Compound & Space group & Case & Method & Remark & Result & measured \\
\hline
NaAg3ZrSe4 & P-43m & +2% biaxial strain in the (111) plane & M08-HX & - & theoretical bandgap 4.3 eV & - \\
Li$_2$PdCu$_9$ & P$\bar{3}$m1 & - & r2SCAN & - & bulk elastic modulus 127 GPa & - \\
KRbIn2As2O & Cm & +0.75% shear strain between [010] and [100] & r²SCANh & - & theoretical bandgap 1.7 eV & - \\
NbNiCo$_4$ & F$\bar{4}$3m & - & PBEsol & - & mean atomic volume 11 Å3/atom & - \\
Pt$_2$CuZn & Cmmm & - & HSE06 & - & polycrystalline transverse sound velocity 2.059 km s⁻¹; elastic-constant Debye temperature T$_D$ 286.3 K & - \\
AlB$_2$AsPSb & Cm & - & HISS & - & hole conductivity effective mass (directional harmonic mean) 0.276 m₀; G$_{VRH}$ 84.66 GPa; aggregate Young's modulus Y (VRH) 202.8 GPa; maximum phonon frequency at Γ (simulation cell) 722.5 cm^-1; formation energy referenced to the P3m1 phases of AlB$_2$P$_2$Sb and AlB$_2$As$_2$Sb 1.210 meV/atom; Poisson's ratio (Hill) 0.198 & - \\
Cd$_2$Hg$_2$ZnS$_5$ & I$\bar{4}$m2 & (001) in-plane biaxial strain of -0.5% & r2SCAN & without LO-TO splitting & maximum zone-center phonon frequency (no LO-TO splitting) 297 cm^-1 & - \\
chalcopyrite AgFeSe$_2$ & - & - & HISS & - & magnetization M 0.0 μB per atom & - \\
Ca$_2$MoO$_5$ & C2 & pressure: 3 GPa & r2SCAN & - & mean atomic volume 15 Å3/atom & - \\
LaMoN$_3$ & Ama2 & - & HSEsol & - & theoretical bandgap 1.8 eV & - \\
LaZrC & Pmmn & - & PET-OMat-S (machine-learned potential) & - & formation enthalpy -0.4 eV atom⁻¹ & - \\
antiperovskite Sc$_3$InN & - & [110] axis strained by -3.6%, remaining dimensions unchanged & HSE06 & - & DOS near E$_F$ (about ±0.2 eV) 0.383 states/eV per atom; strain energy 18.45 meV/atom; uniaxial normal stress (compression negative) -9.754 GPa & - \\
Sc3CoAl3Ge2 & P-62m & +1% biaxial strain in the (10-10) plane & HSE06 & - & DOS near E$_F$ (about ±0.2 eV) 0.210 states/eV per atom; strain energy 2.537 meV/atom; average in-plane stress (tensile positive) 2.355 GPa & - \\
L12 MnNi3 & Pm-3m & -1.6% biaxial strain in the (001) plane & r2SCAN & without LO-TO splitting & maximum zone-center phonon frequency (no LO-TO splitting) 311 cm^-1 & - \\
Cu$_2$ZnCl$_4$ & I$\bar{4}$2m & - & MACE-MPA-0+D3(BJ) (machine-learned potential) & - & c$_{44}$ 17.65 GPa; Poisson's ratio (Hill) 0.336; polycrystalline P-wave velocity 3.257 km s⁻¹; polycrystalline transverse sound velocity 1.620 km s⁻¹; elastic-constant Debye temperature T$_D$ 197.4 K & - \\
RbTaN$_2$ & R$\bar{3}$m & - & SevenNet-0 (machine-learned potential) & - & bulk elastic modulus 139 GPa & - \\
CsKZrF$_6$ & P312 & (10$\bar{1}$0) in-plane biaxial strain of -4.5% & PBEsol & without LO-TO splitting & maximum zone-center phonon frequency (no LO-TO splitting) 564 cm^-1 & - \\
NbO & Pm$\bar{3}$m & +1% strain applied along the [111] axis & PBEsol+DMFT & - & theoretical bandgap 0.0 eV & unstrained NbO (NaCl type, Pm-3m): band gap 0 eV (a metal, no gap) \\
Ru2Al3 & I4/mmm & -4.5% biaxial strain in the (110) plane, other dimensions held & AM05 & - & DOS near E$_F$ (about ±0.2 eV) 0.244 states/eV per atom; strain energy 92.19 meV/atom; average in-plane stress (tensile positive) -27.48 GPa & - \\
SbGaSSe$_2$ & R3m & - & r²SCAN+D3(BJ) & - & lowest Γ-point phonon frequency excluding acoustic modes (imaginary reported as negative) 28.10 cm^-1 & - \\
Sr$_3$Al$_2$O$_6$ & I4/mmm & pressure: 6 GPa & HSE06 & - & lattice parameter a 3.697 Å; c 19.84 Å; D$_{calc}$ 5.056 g/cc; average nearest-neighbor distance 2.007 Å & - \\
BaAs2Sb & C2/m & - & r2SCAN & - & theoretical bandgap 0.4 eV & - \\
InAl$_4$N$_2$P$_3$ & R3m & (10$\bar{1}$0) in-plane biaxial strain of +1% & r²SCAN+rVV10 & - & mean atomic volume 17 Å3/atom & - \\
MgV$_2$O$_6$ & C2/m & -2.4% strain applied along the [100] axis & PBEsol & doubtful: a label or description may not fit the structure that was computed & lowest Γ-point phonon frequency excluding acoustic modes (imaginary reported as negative) 106.0 cm^-1; one-third of the trace of the high-frequency dielectric tensor 4.182 & - \\